Q: What does r²SCAN give for Bi on Ta's site in amorphous Ta75Si25 (mean over sites) (remark: not checked against measurements; a learned potential made the glass; only 1 site gave a value; sites were chosen for an easy hop of the host's atom)?
A: The migration barrier into a neighboring Ta vacancy is 0.18 eV and the activation energy offset from tantalum self-diffusion by vacancy hopping (migration energy difference minus vacancy binding energy) is -1.01 eV.

Task: estimate the LAK on r²SCAN geometries result for an O atom (bonded to 2 In and 2 Zn; 3.26 Å from the defect) at interstitial H (charge +1; as a hydroxyl; nearest metals Zn at 2.5 Å, Zn at 2.5 Å, In at 2.7 Å, In at 2.7 Å and In at 2.7 Å) in amorphous In-Ga-Zn oxide (In:Ga:Zn = 1:1:2) (remark: such values missed their lab check; a learned potential made the glass; includes a lasting rearrangement of the glass).
Answer: electric quadrupole coupling constant C_Q of the O-17 nucleus 2.37 MHz

Task: estimate the HSE06-D3//r²SCAN+rVV10 result for TaCl5 adsorbed on hydroxylated β-Ga2O3(010), with 5.8 terminal OH and 5.8 bridging OH per nm² (coverage 0.73 per nm², intact) (remark: not checked against measurements; a bond of the surface opens).
Answer: binding energy to the surface (negative if bound) -2.36 eV

Task: estimate the ωB97M-V/SMD//B3LYP-D4 result for the aqueous reaction H2O + Sn(OH)3(OSnF2(OH)) → SnF2(OH)2 + Sn(OH)4 (undissociated molecules at 1 mol/L in pure water, no explicit solvent) (remark: checked against only a few measurements).
Answer: Gibbs free energy of reaction at 25 °C -14.3 kJ/mol and reaction electronic energy 19.0 kJ/mol

Q: What does rev-vdW-DF2 give for a bilayer of HfSSe (Se-Hf-S from the bottom) on SnS2 in AbC BaC stacking (sites lettered from the bottom, anions in capitals, strained to a common lattice) (remark: not checked against measurements)?
A: The electrostatic potential jump from the vacuum below to the vacuum above is 4.3 mV, the rigid-layer shear mode frequency is 17.0 1/cm and the rigid-layer breathing mode frequency is 31.5 1/cm.

Q: What does r²SCAN give for Na substituting for Ga in gallium nitride (charge +1, C3v symmetry, local vibrational mode: the highest of 3, 2-fold degenerate, in a phonon gap) (remark: the ground state's spin is unsure)?
A: The fractional contribution to the mode's kinetic energy from the largest contributor of 3 nitrogen atoms 2.21 Å from the defect's sodium is 0.31, the KE(N)/KE(mode) for N at 2.21 Å from defect Na (2nd highest ratio of 3 such atoms) is 0.25, the fraction of the mode's kinetic energy on an N atom 2.21 Å from the defect's Na (3rd largest fraction among 3 such atoms) is 0.20 and the fractional contribution of the defect's sodium atom to the kinetic energy of the mode is 0.14.

Q: What does HSE06 on r²SCAN geometries give for an O atom (bonded to 4 In; 3.54 Å from the defect) at an O vacancy (charge 0; the missing O was bonded to 4 In; nearest metals In at 1.8 Å, In at 2.1 Å, In at 2.4 Å, In at 2.6 Å and In at 3.8 Å) in amorphous In-Ga-Zn oxide (In:Ga:Zn = 3:1:1) (remark: such values missed their lab check; a learned potential made the glass)?
A: The electric quadrupole coupling constant C_Q of the O-17 nucleus is -1.93 MHz.

Q: What does r²SCAN on r²SCAN+rVV10 geometries give for a C atom (in C2H6N; bonded to 3 H and N; one of 2 alike) of reacted Sn(NMe2)4 (split into C6H18N3Sn (on Al) and C2H6N (on Al)) on bare Al(111) (coverage 0.91 per nm²) (remark: other products may be lower)?
A: The Bader charge on C in the ground state is 0.44 e, the Bader charge of C with the core hole (hole charge included) is -0.76 e and the number of electrons gained by the adsorbate on core-hole formation from Bader analysis, which overestimates the charge transfer is 0.52.

Q: What does rev-vdW-DF2 give for the ligand-dissociation step Rh(acac)(CO)* → Rh(acac)* + CO* over Rh(100) (acac: acetylacetonate)?
A: The Rh-C bond length in the transition state (breaking bond) is 2.83 angstrom, the magnitude of the imaginary frequency at the transition state in the rigid-slab approximation is 105 1/cm, the net Bader charge on the adsorbate in the activated complex is -0.75 e and the ΔZPE‡ (forward) is -0.02 eV.

Task: estimate the r²SCAN+rVV10 result for a loss peak (mostly the symmetric C-H stretch of CH3 bonded to Al) in the infrared difference spectrum (after less before, reacting groups only, field normal to the surface, 20 cm-1 line width) of the step Cl* + AlMe2* → AlMe2Cl (earlier: AlMe2Cl monomer dissociates at its bond to Cl) on bare Ir(111) (1.0 nm² cell) (remark: such values missed their lab check in r2SCAN+rVV10; the product may have lower forms).
Answer: harmonic frequency ω 3006 1/cm

Q: What does optB88-vdW//rev-vdW-DF2 give for the dissociation of adsorbed NH3 into adsorbed NH2 and H on F-precovered Ru(0001) (11.8 F atoms per nm²) (slab cell with a surface area of 1.02 nm²) (remark: the same calculation in rev-vdW-DF2 missed its lab check on clean surfaces' barriers; the barrier may be too high, as the path starts above the reactants' lowest state)?
A: The transition-state energy relative to the adsorbed reactant is 2.64 eV, the reverse activation energy relative to the separately adsorbed products is 0.83 eV, the TS energy vs. gas-phase reactant is 0.48 eV and the change in transition-state energy from the clean surface, with both energies relative to the gas is 0.37 eV.

Q: What does binary-encounter-Bethe (BEB) theory on G0W0 levels//ωB97X-D3(BJ) give for gaseous SbCl2(NiPr2) (name: dichloro(diisopropylamido)antimony) (remark: not checked against measurements)?
A: The electron-impact TICS at 10 eV is 0.234 Å², the electron-impact TICS at 12 eV is 1.13 Å², the electron-impact TICS at 15 eV is 4.64 Å², the electron-impact TICS at 20 eV is 11.9 Å², the electron-impact TICS at 30 eV is 22.1 Å² and the electron-impact TICS at 50 eV is 29.9 Å².

Q: What does B2GP-PLYP-D3(BJ)//ωB97X-D3(BJ) give for the gas-phase ion-pair formation e⁻ + Se(NH2)(NHtBu) → Se(NHtBu)⁺ + NH2⁻ + e⁻ (remark: not checked against measurements)?
A: The minimum energy thermochemically required for the reaction at 0 K is 9.15 eV.

Q: What does transition-state theory with Eckart tunneling on ωB97M-V//ωB97X-D3(BJ) give for the gas-phase abstraction Mo((CH3)3CN)2(N(CH3)2)2 + OH → Mo(CH3C(CH2)(CH3)N)((CH3)3CN)(N(CH3)2)2 + H2O (remark: not checked against measurements; overstated, as the saddle lies below the reactants)?
A: The log10 rate constant (cm3 molecule-1 s-1, 100 °C, high-P limit) is -12.4, the log10 rate constant (cm3 molecule-1 s-1, 200 °C, high-P limit) is -12.7, the log10 rate constant (cm3 molecule-1 s-1, 300 °C, high-P limit) is -12.9 and the log10 rate constant (cm3 molecule-1 s-1, 400 °C, high-P limit) is -12.9.

Task: estimate the rev-vdW-DF2 result for the band of the N-C stretch of CH2 bonded to C and N (mixed with the rock of CH3 bonded to C; C-C stretch of CH3 bonded to C; the lower in wavenumber of 2 such; one mode per cell) at the reacting site before the step (O)2Hf(NEtMe)2* + H2O → (O)2Hf(NEtMe)(OH)* + HNEtMe (earlier: Hf(NEtMe)4 binds at O-H and loses NEtMe as HNEtMe, then the grafted group loses NEtMe as HNEtMe to another O-H) on a-SiO2 terminated by OH at an areal density of 4.1 nm⁻² (1.5 nm² per periodic cell) (remark: not checked against measurements; one small patch, and a learned potential made the glass).
Answer: integrated IR absorption intensity per cell, polarised along the surface normal 22 km/mol

Task: estimate the r²SCAN result for platinum dialuminide [#225] (CaF2-type, under uniaxial tensile stress along [221]) (remark: past the first instability in r2SCAN).
Answer: stiffness of the softest long-wavelength acoustic mode at a tensile strain of 12.5% -0.2 GPa, stiffness of the softest long-wavelength acoustic mode at a tensile strain of 15% -3.8 GPa, stiffness of the softest long-wavelength acoustic mode at a tensile strain of 17.5% -9.8 GPa and stiffness of the softest long-wavelength acoustic mode at a tensile strain of 25% 1.5 GPa